{"formula": "Pt2AuZn7", "sg": "P3m1", "case": "Al substituting for Pt (8-fold site), 1 in 6", "xc": "PET-OMat-S (machine-learned potential)", "substitutional energy [eV]": 1.47}
{"formula": "Ir7Cu", "sg": "Fm-3m", "case": "Au atom occupying a Cu lattice site (Au_Cu), on 1 of 4 sublattice sites", "xc": "vdW-DF-cx", "remark": "doubtful: it includes the strain energy of another functional's geometry", "substitutional energy [eV]": 0.95}
{"formula": "Mg3Ir2ZnSi2", "sg": "P3m1", "case": "Cu substituting for Mg (next to 4 Ir, 4 Mg and 3 Si), 1 in 12", "xc": "GGA-PBEsol", "substitutional energy [eV]": 0.58}
{"formula": "HfTa5N6", "sg": "P-3m1", "case": "P atom occupying a N lattice site (P_N) (site 3 of 3), on 1 of 24 sublattice sites", "xc": "GGA-PBEsol", "substitutional energy [eV]": 2.55}
{"formula": "CdAs2", "sg": "I4_122", "case": "Au atom occupying a Cd lattice site (Au_Cd), on 1 of 8 sublattice sites", "xc": "MACE-MPA-0 (machine-learned potential)", "substitutional energy [eV]": 0.48}
{"formula": "VRh3Ga2", "sg": "P4/mmm", "case": "Zn atom occupying a Ga lattice site (Zn_Ga), on 1 of 8 sublattice sites", "xc": "GGA-PBEsol", "substitutional energy [eV]": 0.33}
{"formula": "Hf2Rh", "sg": "Fd-3m", "case": "Nb atom occupying a Hf lattice site (Nb_Hf) (6-fold site), on 1 of 16 sublattice sites", "xc": "MACE-MPA-0 (machine-learned potential)", "substitutional energy [eV]": 0.61}
{"formula": "ordered Mg0.75Hg0.25Se", "sg": "Pmn2_1", "case": "Bi atom occupying a Hg lattice site (Bi_Hg), on 1 of 4 sublattice sites", "xc": "r²SCAN", "substitutional energy [eV]": 1.28}